DFT results

pristine Cu(100), Cl atom (bonded to 4 Cu of the surface) of the adsorbed product of the step WCl5 → WCl4* + Cl*, 0.99 nm⁻² coverage
functional: r²SCAN+rVV10
remark: may be in another magnetic state; the product may have lower forms
shortest bond length Cl-Cu (to the surface): 2.44 Å
longest bond length Cl-Cu (to the surface): 2.45 Å
height above the adsorbate-free surface's top heavy atom: 1.7 Å

alpha-Al2O3 in R-3c, interstitial Co, charge +1, spin 1, about S6 symmetry, nucleus: Al with 6 O at 1.84 to 1.97 Å, 3.68 Å from the atom with the most spin, mean of 6 alike
functional: HSE06 hybrid DFT
remark: the isotropic part lacks core polarization
principal ²⁷Al hyperfine value (smallest in size): 1.44 MHz
principal ²⁷Al hyperfine value (middle in size): 1.61 MHz
principal ²⁷Al hyperfine value (largest in size): 2.99 MHz